Computed values

Calculations on CaMg30NiO32 [P4/mmm] with r2SCAN+U yield a nearest neighbours (Mg–O) of 2.01 Å, a nearest neighbours (Ni–O) of 2.02 Å and a nearest neighbours (Ca–O) of 2.21 Å.
Calculations on Zn$_5$Au$_7$Y [Imm2, orthorhombic] with DFT-r2SCAN yield a states at Fermi level with spin-orbit coupling of 0.32 per eV per atom.
With DFT-r2SCAN, we obtain for Au$_6$Cu$_5$Ti [Immm, orthorhombic] a states at Fermi level with spin-orbit coupling of 0.38 per eV per atom.
Calculations on Rb4CuCo2O7 [P-1] with DFT-HSE06 yield a computed band gap of 2.82 eV.